formula, symmetry, system, method, remark, result, experiment
Ti2AuAg, #139, -, PBEsol, -, formation energy from the elements -0.20 eV/atom, -
Cu3TaS3Te, #160, -1% uniaxial deformation along [1-100], rev-vdW-DF2, doubtful, electron band mass 1.15 m₀, -
ordered ZnSiP0.5SbAs0.5, #5, biaxially strained by +4.5% in the (001) plane, CHGNet 0.3.0+D3(BJ) (machine-learned potential), doubtful: it relaxed to a cell whose proportions differ from the given one's by over 8%, E(ε) − E(0) 8.071 meV/atom; ⟨σ_∥⟩ (tension positive) 1.446 GPa, -
SrIn, #63, -, HSE06, -, electronic DOS in a window of about ±0.2 eV centered on the Fermi energy 0.443 states/eV per atom; average Fermi velocity 5.796 10⁵ m/s; G_VRH 19.04 GPa; Young's modulus (Voigt–Reuss–Hill average) 46.39 GPa; relative total energy (R-3m phase taken as zero) -102.0 meV/atom; ν (Hill average) 0.218, -
YNi3Al2, #65, -, BEEF-vdW, -, cell volume per atom 15.2 Å^3/atom, -
ZnInGaSe3Te, #1, "P1 configuration, 67% heteroatomic pairs", r2SCANh, -, calculated bandgap 1.94 eV, -
KSbSeTe, #160, -, PBEsol, -, cell volume per atom 31.4 Å^3/atom, -
Na2Hg2CaBi2, R-3m, -, PBEsol, -, calculated bandgap 0.00 eV, -
Ta2Ir, #139, -, PBEsol, -, cell volume per atom 16.5 Å^3/atom, -
K3Ba6Bi2SbO3, #12, -, HSE06, -, cell volume per atom 31.2 Å^3/atom, -
arsenic monoselenide (AsSe), #36, under an applied pressure of 4.5 GPa, HSE12s, -, calculated bandgap 0.00 eV, "AsSe (amorphous) at ambient pressure: optical gap 1.55 eV (298 K, glass; edge at 15% transmission, 0.178 cm thick (absorption about 8 cm-1), optical transmission)"
BaClI, C2/m, -, r2SCAN+rVV10, -, orientationally averaged effective hole mass (harmonic average) 1.668 m₀, -
Ag5Au2SnSb, #44, -, PBEsol, -, electronic DOS in a window of about ±0.2 eV centered on the Fermi energy 0.274 states/eV per atom, -
kesterite CZTS, -, under an applied pressure of 4 GPa, mTASK, -, calculated bandgap 1.25 eV, -
Hf3Ge3S2Se10, #8, -, rev-vdW-DF2, -, electronic DOS in a window of about ±0.4 eV centered on the Fermi energy 0.267 states/eV per atom, -
Fe5Co2Ni, #160, -, HSEsol, -, electronic DOS in a window of about ±0.2 eV centered on the Fermi energy 0.262 states/eV per atom; spin polarization around the Fermi energy -14.06 %; maximum site-projected spin moment 3.254 μ_B, -